MACE-MPA-0 (machine-learned potential) predicts that MgYIr2Ga2 (#164) (-2% biaxial strain in the (0001) plane) has a lowest zone-centre optic mode frequency (negative when imaginary) of 31.12 cm^-1.

DFT-PBEsol predicts that In2GaAlP4 (#6) (-3% uniaxial strain along [010], other dimensions held) has a lowest zone-centre optic mode frequency (negative when imaginary) of 46.61 cm^-1.

DFT-PBEsol predicts that K6Cd3O (#12) has a lowest zone-centre optic mode frequency (negative when imaginary) of 11.49 cm^-1.

PET-OMAD-S (machine-learned potential) gives CdMg2S2Se (#36) a lowest zone-centre optic mode frequency (negative when imaginary) of 46.74 cm^-1, a Tr(κL)/3 at 300 K of 5.044 W/m-K and an isotopically pure lattice thermal conductivity κ_pure at 300 K, averaged over x, y and z of 5.170 W/m-K.

DFT-r2SCAN predicts that ScCu4Ga (#216) has a lowest zone-centre optic mode frequency (negative when imaginary) of 87.27 cm^-1.

DFT (LDA) predicts that 2H-tungsten(IV) selenide (+1.5% shear strain between [11-20] and [0001]) has a lowest zone-centre optic mode frequency (negative when imaginary) of 29.06 cm^-1.

DFT-PBEsol predicts that ZnSe (P42/mnm) has a lowest zone-centre optic mode frequency (negative when imaginary) of 19.53 cm^-1, a direction-averaged optical dielectric constant of 6.909, a Tr(κL)/3 at 300 K of 7.445 W/m-K, a κL perpendicular to c at 300 K of 6.470 W/m-K, a κL,c(300 K) of 9.397 W/m-K and an isotopically pure lattice thermal conductivity κ_pure at 300 K, averaged over x, y and z of 7.691 W/m-K. Measurements on ZnSe (F-43m) find an electronic permittivity of 5.7, a thermal conductivity of 0.19 W/(cm K) (298 K), a thermal conductivity of 18 W/(m K) (polycrystal, CVD) and a thermal conductivity of 18 W/(m K) (300 K, CVD material).

DFT-r2SCAN gives LiSrSb (#129) a lowest zone-centre optic mode frequency (negative when imaginary) of 75.06 cm^-1.